Simulation summary

| Crystal | Symmetry | Method | Bulk modulus B [GPa] |
|---|---|---|---|
| Li2Nb2Se3S | #156 | r²SCAN | 75 |